Calculated properties

DD-PBE0 on HSE06 geometries predicts that a native C interstitial in 3C-carborundum (#216) (3C polytype, charge +1, spin 1/2, about D2 symmetry, nucleus: C with 4 Si at 1.84 to 1.90 Å, 2.79 Å from the atom with the most spin, mean of 4 alike) has an isotropic HFCC for ¹³C of 19.7 MHz, an anisotropic ¹³C HFC A_aniso (A∥ = A_iso + 2A_aniso) of 3.50 MHz and a local spin population from Voronoi analysis of 0.034 electrons. PBEsol on HSE06 geometries gives Mg on C's site in C (Fd-3m) (charge -1, spin 1/2, about C3v symmetry, nucleus: C with 4 C at 1.52 to 1.55 Å, 2.29 Å from the atom with the most spin, mean of 3 alike) (remark: not a gapped ground state in this method) an isotropic HFCC for ¹³C of 20.6 MHz, an anisotropic ¹³C HFC A_aniso (A∥ = A_iso + 2A_aniso) of 3.52 MHz and a local spin population from Voronoi analysis of 0.027 electrons. HSE predicts that B on Si's site next to C on O's site in alpha-quartz SiO2 (P3221) (charge 0, spin 1/2, about C1 symmetry, nucleus: C with 1 O at 1.38 Å, 1 B at 1.55 Å and 1 Si at 1.85 Å, part of the defect and with the most spin) has an isotropic HFCC for ¹³C of 77.8 MHz, an anisotropic ¹³C HFC A_aniso (A∥ = A_iso + 2A_aniso) of 72.8 MHz, a local spin population from Voronoi analysis of 0.738 electrons, an atomic s spin population ρs (PAW sphere) of 0.024 electrons and a net p-electron spin within the atom's projector augmented-wave sphere of 0.383 electrons. r²SCAN on HSE06 geometries gives substitutional C on the O site in corundum (aluminium oxide) (charge 0, spin 1, about C2 symmetry, nucleus: C with 4 Al at 1.94 to 2.09 Å, part of the defect and with the most spin) (remark: in a test radical the isotropic part was over 25% off the all-electron value) an isotropic HFCC for ¹³C of 72.5 MHz and an anisotropic ¹³C HFC A_aniso (A∥ = A_iso + 2A_aniso) of -35.1 MHz. PBEsol on HSE06 geometries gives a defect pair of substitutional C on the Si site and substitutional C on the Si site in β-trisilicon tetranitride (charge +1, spin 1/2, about Cs symmetry, nucleus: C with 4 N at 1.46 to 1.53 Å, part of the defect, 1.46 Å from the atom with the most spin) an isotropic HFCC for ¹³C of -22.9 MHz, an anisotropic ¹³C HFC A_aniso (A∥ = A_iso + 2A_aniso) of 1.72 MHz and a local spin population from Voronoi analysis of -0.004 electrons.